formula & symmetry & case & method & computed band-gap energy [eV] \\
\hline
ordered InP$_{0.5}$As$_{0.25}$Sb$_{0.25}$ & P-4m2, tetragonal & - & optB88-vdW & 0.00 \\
CaCdZn$_{2}$S$_{4}$ & Amm2, orthorhombic & +0.75% uniaxial strain along [100] & HSE06 & 2.81 \\